Task: estimate the MACE-MPA-0 (machine-learned potential) result for ScBSb$_{2}$ in P3m1 (remark: doubtful: it relaxed to a cell whose proportions differ from the given one's by over 8%).
Answer: formation energy from the elements 0.10 eV per atom

Task: estimate the PBE+D3(BJ) result for In$_{2}$GaPAs$_{2}$ in I-4m2.
Answer: formation energy from the elements -0.21 eV per atom

Task: estimate the DFT (LDA) result for CaBaHf$_{2}$O$_{6}$ in P4/mmm (remark: doubtful: it includes the strain energy of another functional's geometry).
Answer: formation energy from the elements -3.68 eV per atom

Task: estimate the DFT (PBE) result for Sc$_{6}$Ni$_{7}$Tl$_{8}$Ga$_{8}$ in Fm-3m.
Answer: formation energy from the elements -0.20 eV per atom

Q: What does DFT (r2SCAN) give for Pb$_{2}$ZrTiO$_{6}$ in Pmm2 (remark: doubtful: it includes the strain energy of another functional's geometry)?
A: The formation energy from the elements is -2.68 eV per atom.

Task: estimate the PET-OMat-S (machine-learned potential) result for KScN$_{2}$I$_{2}$ in P4/mbm.
Answer: formation energy from the elements -0.97 eV per atom

Q: What does DFT (LDA) give for SnMgSTe in Pmn2$_{1}$?
A: The formation energy from the elements is -0.82 eV per atom.

Task: estimate the r2SCAN+D4 result for beta-H$_{2}$CdO$_{2}$.
Answer: formation energy from the elements -1.19 eV per atom
In the lab, H2CdO2 (P-3m1) shows a formation enthalpy of -560.7 kJ/mol (hexagonal, 298 K).